First-principles data

rev-vdW-DF2 run on CHICO* dissociation to CICO* + H* at the (0001) surface of ruthenium (remark: not checked against measurements) finished: reaction energy for separately adsorbed reactants and products = 3.47 eV
r2SCAN + T-matrix and Boltzmann transport run on 4H-carborundum, Sc_{C}, 4H polytype, hexagonal C site, charge state +1, Sc relaxed off-center, resembling a vacancy-interstitial pair, free-carrier scattering neglected, defect concentration 1×10²⁰ cm⁻³, directionally averaged (remark: this method missed its lab check on dopants that give free carriers; the defect's scattering is probably a little low) finished: lattice thermal conductivity at 300 K with a boundary scattering length of 20 nm = 20.3 W/mK, lattice thermal conductivity at 300 K with a boundary scattering length of 100 nm = 38.7 W/mK, lattice thermal conductivity at 300 K with a boundary scattering length of 1000 nm = 74.1 W/mK
HSE06-D3(BJ)//r2SCAN+rVV10 run on NiCl2(10-14), reaction Ni* + 2 Cl* + Htfac(g) → Ni vacancy + NiCl(tfac)(g) + HCl(g) (tfac = trifluoroacetylacetonate) at a top Ni atom (originally bonded to 5 Cl), 1.44 nm² cell (remark: r2SCAN+rVV10 missed its lab check on which materials etch) finished: ΔE_rxn per atom removed (overall reaction) = 3.08 eV
r2SCAN+rVV10 run on wurtzite-structure GaN containing 12.5 at.% magnesium and 12.5 at.% zirconium relative to total cations, zero stress, one Ga36Mg6Zr6N48 special quasirandom structure (SQS) finished: crystal volume per cation-sublattice site = 23.94 Å³, unit-cell c/a ratio = 1.592, ⟨u⟩ = 0.3832
HISS run on regular O site near the interface between amorphous InGa3Zn2O8 and amorphous Al2O3 on top of it, 0.8 Å into the amorphous InGa3Zn2O8 from interface 2, total charge +1, reaction: O-H → H on another O, sought towards the channel's middle (remark: one path at one site in one model; an end point may not be fully relaxed; the path dips below its start; the reactants have a lower arrangement; not checked against measurements) finished: reaction energy = -0.35 eV
r2SCAN-D4//PBE0-D3(BJ) run on gas-phase reaction Cu(nacnac)(py) → Cu(nacnac) + pyridine, nacnac: N,N'-dimethyl-2,4-pentanediiminato, py: pyridine (remark: this method missed its lab check) finished: enthalpy of bond dissociation at 298 K = 116.9 kJ/mol
scalar-relativistic CCSD(T) run on single gas-phase pair of neutral Pt and Hg atoms, classical trajectories on the repulsive branch of the lowest potential curve found, at the stated c.m. energy (remark: not checked against measurements) finished: momentum-transport cross section for collisions at 100 eV = 5.99 Å², momentum-transport cross section for collisions at 300 eV = 3.98 Å²
rev-vdW-DF2 run on H adatom on Rh(111) already carrying 4.0 N atoms/nm², lateral cell area: 1.01 nm² finished: net charge of the adsorbed species by Bader analysis = -0.13 e, change in surface work function after adsorption = 0.00 eV, ω_max of the adsorbate (harmonic) = 1149 1/cm
ωB97X-D3(BJ) run on the product complex of the gas-phase reaction Hf(N(CH3)2)4 + Si(NH2)4 → Hf(NHSi(NH2)3)(N(CH3)2)3 + HN(CH3)2, singlet; second reactant: a molecular model of an amino group; surface modeled: silicon nitride finished: entropy difference ΔS vs. free reactants (298 K, 1 bar) = -206.7 J/(mol K), length of the extra hafnium-silicon bond connecting the two reaction partners = 3.01 angstrom, Mayer bond order of the extra hafnium–silicon bond connecting the two reactant fragments = 0.13, length of the extra hafnium-nitrogen bond connecting the two reaction partners = 2.44 angstrom, Mayer bond order of the extra hafnium–nitrogen bond connecting the two reactant fragments = 0.42, net charge of the first reactant fragment from Hirshfeld population analysis = 0.01 e
B3LYP-D4/C-PCM run on transition state of the first step in aqueous-phase Si-N cleavage of the SiCN model compound Si(OH)3-NHSi(CH3)3 by F⁻, 3 further explicit waters, etchant at 1 mol/L, associative path; at this point: Si-F forms finished: silicon–nitrogen separation along the bond to the leaving group = 1.733 angstrom, imag. freq. (abs. value) = 139 1/cm, incipient Si–F bond length = 2.136 angstrom, attack angle relative to the bond to the leaving group = 84 deg
HSE06 ΔSCF on r2SCAN geometries run on amorphous In-Zn-O with In:Zn = 5:1, In atom (neighbours O at 2.00, 2.06, 2.10, 2.18 and 2.33 Å; nearest metal In at 3.24 Å; 2.87 Å from the defect) at interstitial H (charge +1; as a hydroxyl; nearest metals In at 2.5 Å, In at 2.6 Å, In at 2.7 Å, In at 2.9 Å and In at 3.0 Å) (remark: not checked against measurements; a learned potential made the glass; without the cell's charged background, about 0.2 eV higher per unit of positive charge) finished: In 3d BE shift vs. mean In BE of the defect-free film = 0.20 eV
PBE0-D3(BJ)//ωB97X-D3(BJ) run on SnCl3 + rearranged NiPr2⁺ + 2e⁻ channel in the electron ionization of gas-phase SnCl3(NiPr2) (remark: not checked against measurements) finished: thermodynamic threshold (T = 0 K) = 7.54 eV